Q: What does HSE06 with spin–orbit coupling give for Cu2BeSnSe4 (I-4, tetragonal)?
A: The undoped thermopower S at 600 K with relaxation time inversely proportional to the DOS is -911 uV/K and the undoped thermopower S at 900 K with relaxation time inversely proportional to the DOS is -598 uV/K.

Q: What does r2SCAN+U give for Y2MnCrO6 (P21/c, monoclinic)?
A: The maximum phonon frequency is 679 1/cm, the highest LO phonon frequency at Γ is 672 1/cm, the arithmetic mean of the phonon frequencies is 355 1/cm, the first-moment Debye temperature is 680 K, the width of the widest forbidden frequency range between phonon bands is 0 1/cm and the zero-point energy (ZPE) is 65.9 meV atom⁻¹.

Task: estimate the r2SCAN+rVV10 result for K2ZnBr4 (dipotassium tetrabromozincate) (P21, monoclinic).
Answer: maximum phonon frequency 240 1/cm, highest LO phonon frequency at Γ 240 1/cm, arithmetic mean of the phonon frequencies 103 1/cm, first-moment Debye temperature 198 K, width of the widest forbidden frequency range between phonon bands 28 1/cm and zero-point energy (ZPE) 19.2 meV atom⁻¹

Task: estimate the r2SCAN+rVV10 result for CsYCdTe3 (Cmcm, orthorhombic) (absolute temperature 300 K).
Answer: lattice thermal conductivity along the a axis within a single 100 nm grain 1.2 W m-1 K-1, lattice thermal conductivity along the b axis within a single 100 nm grain 0.43 W m-1 K-1 and κ_L along c in a single 100 nm grain 1.0 W m-1 K-1

Q: What does r2SCAN meta-GGA give for EuCu2Ge2 (I4/mmm, tetragonal)?
A: The maximum phonon frequency is 236 1/cm, the arithmetic mean of the phonon frequencies is 141 1/cm, the first-moment Debye temperature is 270 K, the width of the widest forbidden frequency range between phonon bands is 14 1/cm, the zero-point energy (ZPE) is 26.1 meV atom⁻¹ and the isochoric specific heat capacity (298 K) is 0.281 kJ/(kg K).

Task: estimate the r2SCAN+rVV10 and r2SCAN result for ZnMoTeO6 (P21212, orthorhombic) (remark: signs depend on the cell's orientation).
Answer: piezoelectric strain coefficient d14 0.1 pC/N, piezoelectric strain coefficient d25 -5.6 pC/N and piezoelectric strain coefficient d36 -1.0 pC/N

Q: What does r2SCAN+U+rVV10 and HSE06 give for VW2Se2S4 (P3m1, trigonal)?
A: The highest polar LO phonon frequency is 434 1/cm.

Task: estimate the r2SCAN+rVV10 result for AgCuSb2Se4 (C2, monoclinic) (absolute temperature 300 K).
Answer: frequency at 50% cumulative lattice thermal conductivity 24 1/cm and frequency at 90% cumulative lattice thermal conductivity 83 1/cm

Q: What does r2SCAN+U give for Ba3MgMo2O9 (C2, monoclinic)?
A: The V/N is 13.5 Å3/atom.

Q: What does HSE06 with spin–orbit coupling give for conduction-band electrons in Cd2Sn2SbAs3 (C2, monoclinic)?
A: The (PF/τ)_max (300 K) is 0.47 ×10¹⁰ W/(m K² s), the (PF/τ)_max (600 K) is 1.6 ×10¹⁰ W/(m K² s) and the (PF/τ)_max (900 K) is 4.2 ×10¹⁰ W/(m K² s).

Q: What does r2SCAN with spin–orbit coupling give for hole carriers in BaCaMgP2 (Cmc21, orthorhombic) (remark: The undoped crystal's own electrons and holes change the coefficient by 10 μV/K or more up to 10¹⁸ per cm³ at 900 K, and the second set's often at heavier doping and lower temperature too. Those values hang on the gap, and on giving electrons and holes the same relaxation time. r2SCAN usually makes a gap too narrow. HSE06 gives these bands a gap of 1.38 eV)?
A: The Seebeck coefficient (1e+18 cm⁻³ doping, 300 K) is 445 uV/K, the Seebeck coefficient (1e+19 cm⁻³ doping, 300 K) is 254 uV/K, the Seebeck coefficient (1e+20 cm⁻³ doping, 300 K) is 105 uV/K and the Seebeck coefficient (1e+21 cm⁻³ doping, 300 K) is 30 uV/K.

Task: estimate the r2SCAN+U result for CoCO3 (R-3c).
Answer: square root of the c-axis mean-square displacement (MSD) of Co at 298 K 0.080 Å, rms displacement of Co perpendicular to c at 298 K 0.067 Å, square root of the c-axis mean-square displacement (MSD) of C at 298 K 0.074 Å, rms displacement of C perpendicular to c at 298 K 0.066 Å, square root of the c-axis mean-square displacement (MSD) of O at 298 K 0.094 Å and rms displacement of O perpendicular to c at 298 K 0.073 Å

Task: estimate the r2SCAN and HSE06 result for SrCu2(BO3)2 (strontium copper borate) (I-42m, tetragonal) (remark: signs depend on the cell's orientation).
Answer: piezoelectric strain coefficient d14 -2.7 pC/N and piezoelectric strain coefficient d36 -0.3 pC/N

Task: estimate the r2SCAN+U result for CaFe3O5 (Cmcm, orthorhombic).
Answer: root-mean-square displacement of Ca along one axis at 298 K 0.079 Å, root-mean-square displacement of Fe along one axis at 298 K 0.070 Å and root-mean-square displacement of O along one axis at 298 K 0.075 Å

Task: estimate the r2SCAN+U result for CoGe2F6 (C2/c) (remark: has imaginary modes).
Answer: lowest phonon frequency ω_min (imaginary shown as negative) -78 1/cm, maximum phonon frequency 569 1/cm and highest LO phonon frequency at Γ 569 1/cm

Q: What does r2SCAN+rVV10 give for ZnMnGa4Se8 (P-4) (at 600 K)?
A: The lattice thermal conductivity along the a axis within a single 100 nm grain is 1.9 W m-1 K-1, the lattice thermal conductivity along the b axis within a single 100 nm grain is 1.9 W m-1 K-1 and the κ_L along c in a single 100 nm grain is 2.4 W m-1 K-1.